DFT results

crystal; space group; system; functional; remark; substitutional energy [eV]
rhombohedral Ti4VAl2C3; R-3m; Cl(C) (next to 3 Ti and 3 V), 1 in 12; HSE06; -; 3.15
1T-TiSe2; P-3m1; Ca substituting for Ti, 1 in 9; optB88-vdW; doubtful: it includes the strain energy of another functional's geometry; 0.65
L12 Ni3Ge; Pm-3m; Pb(Ge), 1 in 8; optB86b-vdW; doubtful: it includes the strain energy of another functional's geometry; 2.04
tetragonal TiVMo6; P4/mmm; Zr(V), 1 in 4; MACE-MPA-0 (machine-learned potential); -; 0.53
hexagonal Hg3AsS4Br; P63mc; Au(Hg), 1 in 12; r2SCAN; doubtful; 1.39
ilmenite-type ZnSnO3; R-3; Fe substituting for Zn, 1 in 8; HSE06; doubtful: it includes the strain energy of another functional's geometry; -0.26
trigonal Sn3Ge2S2Se8; P-3m1; Bi(S), 1 in 6; r2SCAN+D3(BJ); doubtful: it includes the strain energy of another functional's geometry; 2.99
LaYPd4Al2; P-6m2; Cd substituting for Al, 1 in 8; PBEsol; -; 0.93
monoclinic In2Ga2BAs5; Cm; N(As) (site 2 of 5), 1 in 15; r2SCAN+D3(BJ)+SOC; doubtful: it includes the strain energy of another functional's geometry; 0.78
tetragonal TiGaAl; I41/amd; Zr(Ti), 1 in 8; LDA; doubtful: it includes the strain energy of another functional's geometry; -0.13
Zr2V3Cr; R-3m; Ti substituting for V, 1 in 12; r2SCAN; -; 0.26
β-SeO2; -; Fe(Se) (site 2 of 2), 1 in 8; rVV10; -; -0.32
monoclinic In4Al4P5Sb3; Pm; S(P) (site 4 of 5), 1 in 10; LDA; doubtful: it includes the strain energy of another functional's geometry; -0.25
tetragonal ZrNi2Si2; I4/mmm; Li(Si), 1 in 10; r2SCAN; -; 2.49
cubic TiNbCo6; Fm-3m; vanadium atom occupying a titanium lattice site, 1 in 4; HSE06; doubtful: it includes the strain energy of another functional's geometry; 0.69
CoPtNi3Al5; P4mm; Ga substituting for Al (site 5 of 5), 1 in 20; rev-vdW-DF2; doubtful: it includes the strain energy of another functional's geometry; 0.63
orthorhombic MgSnO2; Pmm2; Ge(Sn) (site 1 of 2), 1 in 6; optB88-vdW; doubtful: this method may have relaxed the cell to another structure than the given one; 0.43
monoclinic BaV2O6; C2/m; F(O) (site 2 of 3), 1 in 36; HSE06; doubtful: it includes the strain energy of another functional's geometry; 0.01
L12 TaRh3; Pm-3m; Bi substituting for Ta, 1 in 8; LDA; doubtful: it includes the strain energy of another functional's geometry; 2.54
monoclinic Ba2TiO4; P21/c; Rh(Ti), 1 in 4; r2SCAN; doubtful: it includes the strain energy of another functional's geometry; 9.26
monoclinic Au3Sn2Sb2; C2/m; Li(Au) (7-fold site), 1 in 12; HSE06; -; -0.21
Ge9Si5; Cm; P substituting for Si (site 2 of 5), 1 in 15; r2SCAN; -; 0.69
trigonal Ca3PdGa3Ge2; P31m; Si(Ge), 1 in 6; HSE06; -; 0.35
UFe5Si3; P4/mmm; As substituting for Si (8-fold site), 1 in 12; PBEsol; doubtful; 0.94
tetragonal Hf2Ge; I4/mcm; In(Ge), 1 in 8; r2SCAN; -; 2.01
α-Co2Si; -; Li(Co) (site 1 of 2), 1 in 16; r2SCAN; doubtful: it includes the strain energy of another functional's geometry; 0.19
monoclinic SrYZn2Ga2; C2/m; Ta(Sr), 1 in 4; r2SCAN; -; 3.35
rhombohedral La3Pt8Ni; R-3m; Zr(La) (20-fold site), 1 in 12; SOGGA; doubtful: it includes the strain energy of another functional's geometry; 1.72
In7GaSe5S3; -; Ge(In) (site 1 of 7) in a sheet, 1 in 14; PET-OMat-S+D3(BJ) (machine-learned potential); -; 0.92
monoclinic In3Al2As2Sb3; Cm; Hg(Al) (site 2 of 2), 1 in 6; PBEsol+D3(BJ); doubtful: it includes the strain energy of another functional's geometry; 0.50
orthorhombic Ti3VC3; Cmcm; Hf(Ti) (site 2 of 2), 1 in 12; HSE06; -; 0.20
luzonite Cu3AsS4; -; Sn(S), 1 in 16; optPBE-vdW; doubtful: it includes the strain energy of another functional's geometry; 0.92